Calculated properties

Task: estimate the r2SCAN result for the 4H polytype of SiC containing 10^18.4 Al dopant atoms/cm³ after growth at 2175 °C in a 10^−3.5 bar hydrogen ambient with anion share 1 (remark: hydrogen from H2 or its compound with the anion, whichever gives it the lower chemical potential).
Answer: log10 of the hole concentration in cm⁻³ 17.75, acceptor level measured from the valence-band edge 0.160 eV, log10 of the number of compensating elementary charges per cm³ 13.68 and dopant chemical potential relative to saturation -1.76 eV